{"formula": "ilmenite-type zinc metatitanate", "xc": "HSE06+BSE", "binding energy of the lowest direct exciton [eV]": 0.410, "energy of the lowest bright exciton [eV]": 4.405, "refractive index at 589 nm with excitons": 2.404}